When TiSi in Pnma is calculated with RPBE + defect scattering theory (remark: not checked against measurements; this defect holds the excess only below a site fraction of about 7e-08 at 400 °C; only the initial slope, as a whole at.% may add far less), the residual resistivity per at.% excess Ti in the dilute limit, with Si vacancies as the compensating defect is 262 uOhm cm.